Simulation summary

Compound & Case & Functional & Remark & Bond distance R(C–O) [Å] & Length of the C-O bond to the substrate [Å] & Height relative to the topmost heavy atom of the surface before adsorption [Å] \\
\hline
O-covered Ir(111) (0.25 ML, fcc sites, 2×2) & C atom (in CO; bonded to O, and to O of the surface) of reacted Cr(CO)6 (split into C4CrO4 (on Ir), CO2 (with O from the slab, with no bond to the surface) and CO (on Ir)), surface coverage 0.98 nm⁻² & r2SCAN+rVV10 & other products may be lower & 1.17 & 1.16 & 2.0 \\